In3Pd2(100) surface [P4/mbm], 10.9 Å thick layer | PBEsol | surface energy 1.00 J/m^2
Ni2VZn(110) surface [P4/mmm], 3.6 Å thick layer | PET-OMat-S (machine-learned potential) | surface energy 2.15 J/m^2
PdAu [Pmma], (100) surface, 9.3 Å film | MACE-MPA-0 (machine-learned potential) | surface energy 1.03 J/m^2
rubidium tin trichloride (RbSnCl3) [P2_1/m], (100) face, 11.0 Å thick layer | r2SCAN+D3(BJ)-ATM | surface energy 0.19 J/m^2
MoRh(110) surface [P4/mmm], 7.7 Å thick layer | HSE06 (remark: doubtful: it includes the strain energy of another functional's geometry) | surface energy 3.13 J/m^2
ordered In0.5Ga0.5Te(101) surface [I4/mcm], 7.8 Å thick layer | PBEsol | surface energy 0.41 J/m^2
ordered Hf1.5Ti0.5BiP(11-20) surface [P3m1], 9.4 Å thick layer | HSE06 (remark: doubtful: it includes the strain energy of another functional's geometry) | surface energy 1.51 J/m^2
δ-lithium aluminate(110) surface, 5.5 Å thick layer | PBEsol | surface energy 1.96 J/m^2
Hf2MgO5(001) surface [Cmcm], 10.4 Å thick layer | optB88-vdW (remark: doubtful: it includes the strain energy of another functional's geometry) | surface energy 1.89 J/m^2
Hf3Zn2(110) surface [P4/mmm], 9.1 Å thick layer | PET-OMat-S (machine-learned potential) | surface energy 1.63 J/m^2
Bi2Hg(11-20) surface [P-3m1], 9.0 Å thick layer | HSE06 (remark: doubtful: it includes the strain energy of another functional's geometry) | surface energy 0.20 J/m^2
CuNiTe(110) surface [F-43m], 6.1 Å thick layer | r²SCAN (remark: doubtful: it includes the strain energy of another functional's geometry) | surface energy 0.84 J/m^2
WMo9 [P4/mmm], (110) surface, 8.9 Å film | r2SCAN+SOC (remark: doubtful: it includes the strain energy of another functional's geometry) | surface energy 3.09 J/m^2
FeGeNb(001) surface [Pnma], 10.5 Å thick layer | PBEsol+SOC (remark: doubtful: it includes the strain energy of another functional's geometry) | surface energy 2.92 J/m^2
Cs2LiCrBr6 [P-3m1], (10-10) surface, 12.9 Å film | BLYP (remark: doubtful: it includes the strain energy of another functional's geometry) | surface energy 0.07 J/m^2
CoMoP(100) surface [Pnma], 8.6 Å thick layer | r²SCAN | surface energy 3.07 J/m^2
Ag2O4P(001) surface [Fddd], 11.8 Å thick layer | PBEsol | surface energy 0.74 J/m^2
L12 Rh3Sc(111) surface, 4.5 Å thick layer | PBEsol | surface energy 2.15 J/m^2
NbW(001) surface [P4/nmm], 19.4 Å thick layer | LDA (remark: doubtful: it includes the strain energy of another functional's geometry) | surface energy 3.28 J/m^2
Fe2Co3Pd3 [P3m1], (11-20) surface, 4.0 Å film | HISS (remark: doubtful: it includes the strain energy of another functional's geometry) | surface energy 1.69 J/m^2
barium monosilicide (BaSi) [Pnma], (010) face, 8.1 Å thick layer | HSE06 (remark: doubtful: it includes the strain energy of another functional's geometry) | surface energy 0.59 J/m^2
IrRh8 [I4/mmm], (001) surface, 3.8 Å film | PET-OMAD-S (machine-learned potential) | surface energy 2.58 J/m^2
ordered Mg0.2Cd0.2Zn0.6Te(010) surface [Imm2], 8.8 Å thick layer | TM (remark: doubtful: it includes the strain energy of another functional's geometry) | surface energy 0.34 J/m^2
AlMg2Pd5(100) surface [Pbam], 8.1 Å thick layer | HISS (remark: doubtful: it includes the strain energy of another functional's geometry) | surface energy 1.53 J/m^2